Calculated properties

gaseous MnI(CO)2, name: dicarbonyliodomanganese by G0W0@ωB97X-D3(BJ)//ωB97X-D3(BJ) (remark: not checked against measurements) -> electron binding energy of occupied level 7, numbered downward from the highest with degenerate levels taken together 10.3 eV, electron binding energy of occupied level 8, numbered downward from the highest with degenerate levels taken together 10.9 eV, electron binding energy of occupied level 9, numbered downward from the highest with degenerate levels taken together 11.4 eV, electron binding energy of occupied level 10, numbered downward from the highest with degenerate levels taken together 11.4 eV, electron binding energy of occupied level 11, numbered downward from the highest with degenerate levels taken together 15.4 eV, electron binding energy of occupied level 12, numbered downward from the highest with degenerate levels taken together 15.8 eV
gaseous YFCl2, name: dichlorofluoroyttrium by G0W0@ωB97X-D3(BJ)//ωB97X-D3(BJ) (remark: not checked against measurements) -> electron binding energy of occupied level 7, numbered downward from the highest with degenerate levels taken together 32.9 eV, electron binding energy of occupied level 8, numbered downward from the highest with degenerate levels taken together 34.3 eV, electron binding energy of occupied level 9, numbered downward from the highest with degenerate levels taken together 36.6 eV
gaseous PH2Et, name: ethylphosphine by G0W0@ωB97X-D3(BJ)//ωB97X-D3(BJ) -> electron binding energy of occupied level 7, numbered downward from the highest with degenerate levels taken together 15.9 eV, electron binding energy of occupied level 8, numbered downward from the highest with degenerate levels taken together 19.3 eV
gaseous RuBr2(CO)2, name: dibromodicarbonylruthenium by G0W0@ωB97X-D3(BJ)//ωB97X-D3(BJ) (remark: not checked against measurements) -> electron binding energy of occupied level 7, numbered downward from the highest with degenerate levels taken together 12.8 eV, electron binding energy of occupied level 8, numbered downward from the highest with degenerate levels taken together 16.9 eV, electron binding energy of occupied level 9, numbered downward from the highest with degenerate levels taken together 17.2 eV, electron binding energy of occupied level 10, numbered downward from the highest with degenerate levels taken together 17.4 eV, electron binding energy of occupied level 11, numbered downward from the highest with degenerate levels taken together 17.7 eV, electron binding energy of occupied level 12, numbered downward from the highest with degenerate levels taken together 20.2 eV
gaseous PtO3, name: platinum trioxide by G0W0@ωB97X-D3(BJ)//ωB97X-D3(BJ) (remark: not checked against measurements) -> electron binding energy of occupied level 7, numbered downward from the highest with degenerate levels taken together 13.7 eV, electron binding energy of occupied level 8, numbered downward from the highest with degenerate levels taken together 14.5 eV, electron binding energy of occupied level 9, numbered downward from the highest with degenerate levels taken together 15.7 eV, electron binding energy of occupied level 10, numbered downward from the highest with degenerate levels taken together 16.2 eV, electron binding energy of occupied level 11, numbered downward from the highest with degenerate levels taken together 16.7 eV, electron binding energy of occupied level 12, numbered downward from the highest with degenerate levels taken together 17.4 eV
gaseous SnMe, name: methyltin by G0W0@ωB97X-D3(BJ)//ωB97X-D3(BJ) (remark: not checked against measurements) -> electron binding energy of occupied level 7, numbered downward from the highest with degenerate levels taken together 22.0 eV
gaseous SiH(SiH3)2, name: hydridobis(silyl)silicon by G0W0@ωB97X-D3(BJ)//ωB97X-D3(BJ) (remark: not checked against measurements) -> electron binding energy of occupied level 7, numbered downward from the highest with degenerate levels taken together 15.6 eV, electron binding energy of occupied level 8, numbered downward from the highest with degenerate levels taken together 16.1 eV, electron binding energy of occupied level 9, numbered downward from the highest with degenerate levels taken together 18.0 eV, electron binding energy of occupied level 10, numbered downward from the highest with degenerate levels taken together 18.7 eV
gaseous NCl2Br, name: bromodichloroamine by G0W0@ωB97X-D3(BJ)//ωB97X-D3(BJ) -> electron binding energy of occupied level 7, numbered downward from the highest with degenerate levels taken together 16.5 eV, electron binding energy of occupied level 8, numbered downward from the highest with degenerate levels taken together 16.8 eV
gaseous LaEt3, name: triethyllanthanum by G0W0@ωB97X-D3(BJ)//ωB97X-D3(BJ) (remark: not checked against measurements) -> electron binding energy of occupied level 7, numbered downward from the highest with degenerate levels taken together 19.2 eV, electron binding energy of occupied level 8, numbered downward from the highest with degenerate levels taken together 22.9 eV, electron binding energy of occupied level 9, numbered downward from the highest with degenerate levels taken together 23.4 eV, electron binding energy of occupied level 10, numbered downward from the highest with degenerate levels taken together 24.8 eV
gaseous NHCl, name: chlorohydridonitrogen by G0W0@ωB97X-D3(BJ)//ωB97X-D3(BJ) (remark: not checked against measurements) -> electron binding energy of occupied level 7, numbered downward from the highest with degenerate levels taken together 14.9 eV, electron binding energy of occupied level 8, numbered downward from the highest with degenerate levels taken together 16.8 eV, electron binding energy of occupied level 9, numbered downward from the highest with degenerate levels taken together 17.2 eV, electron binding energy of occupied level 10, numbered downward from the highest with degenerate levels taken together 23.2 eV, electron binding energy of occupied level 11, numbered downward from the highest with degenerate levels taken together 24.1 eV, electron binding energy of occupied level 12, numbered downward from the highest with degenerate levels taken together 29.2 eV
gaseous RuH2Cl2, name: dichlorodihydridoruthenium by G0W0@ωB97X-D3(BJ)//ωB97X-D3(BJ) (remark: not checked against measurements) -> electron binding energy of occupied level 7, numbered downward from the highest with degenerate levels taken together 12.4 eV, electron binding energy of occupied level 8, numbered downward from the highest with degenerate levels taken together 12.7 eV, electron binding energy of occupied level 9, numbered downward from the highest with degenerate levels taken together 13.1 eV, electron binding energy of occupied level 10, numbered downward from the highest with degenerate levels taken together 13.4 eV, electron binding energy of occupied level 11, numbered downward from the highest with degenerate levels taken together 13.9 eV, electron binding energy of occupied level 12, numbered downward from the highest with degenerate levels taken together 14.5 eV
gaseous WF6(PMe3), name: hexafluoro(trimethylphosphine)tungsten by G0W0@ωB97X-D3(BJ)//ωB97X-D3(BJ) (remark: not checked against measurements) -> electron binding energy of occupied level 7, numbered downward from the highest with degenerate levels taken together 14.1 eV, electron binding energy of occupied level 8, numbered downward from the highest with degenerate levels taken together 14.4 eV, electron binding energy of occupied level 9, numbered downward from the highest with degenerate levels taken together 14.7 eV, electron binding energy of occupied level 10, numbered downward from the highest with degenerate levels taken together 14.9 eV, electron binding energy of occupied level 11, numbered downward from the highest with degenerate levels taken together 15.3 eV, electron binding energy of occupied level 12, numbered downward from the highest with degenerate levels taken together 15.4 eV
gaseous Mo(C2Me2)(CO)4, name: (2-butyne)tetracarbonylmolybdenum by G0W0@ωB97X-D3(BJ)//ωB97X-D3(BJ) (remark: not checked against measurements) -> electron binding energy of occupied level 7, numbered downward from the highest with degenerate levels taken together 14.4 eV, electron binding energy of occupied level 8, numbered downward from the highest with degenerate levels taken together 14.6 eV, electron binding energy of occupied level 9, numbered downward from the highest with degenerate levels taken together 14.8 eV, electron binding energy of occupied level 10, numbered downward from the highest with degenerate levels taken together 15.0 eV, electron binding energy of occupied level 11, numbered downward from the highest with degenerate levels taken together 15.0 eV, electron binding energy of occupied level 12, numbered downward from the highest with degenerate levels taken together 15.2 eV
gaseous Zr(OMe), name: methoxozirconium by G0W0@ωB97X-D3(BJ)//ωB97X-D3(BJ) (remark: not checked against measurements) -> electron binding energy of occupied level 7, numbered downward from the highest with degenerate levels taken together 22.4 eV, electron binding energy of occupied level 8, numbered downward from the highest with degenerate levels taken together 30.4 eV, electron binding energy of occupied level 9, numbered downward from the highest with degenerate levels taken together 36.5 eV, electron binding energy of occupied level 10, numbered downward from the highest with degenerate levels taken together 37.8 eV
gaseous SiCl3(SH), name: trichloro(sulfanyl)silane by G0W0@ωB97X-D3(BJ)//ωB97X-D3(BJ) -> electron binding energy of occupied level 7, numbered downward from the highest with degenerate levels taken together 15.6 eV, electron binding energy of occupied level 8, numbered downward from the highest with degenerate levels taken together 17.9 eV
gaseous Zr(NHtBu)(OMe)3, name: (tert-butylamido)trimethoxozirconium by G0W0@ωB97X-D3(BJ)//ωB97X-D3(BJ) (remark: not checked against measurements) -> electron binding energy of occupied level 7, numbered downward from the highest with degenerate levels taken together 13.0 eV, electron binding energy of occupied level 8, numbered downward from the highest with degenerate levels taken together 13.0 eV, electron binding energy of occupied level 9, numbered downward from the highest with degenerate levels taken together 13.9 eV, electron binding energy of occupied level 10, numbered downward from the highest with degenerate levels taken together 15.0 eV, electron binding energy of occupied level 11, numbered downward from the highest with degenerate levels taken together 15.1 eV, electron binding energy of occupied level 12, numbered downward from the highest with degenerate levels taken together 15.1 eV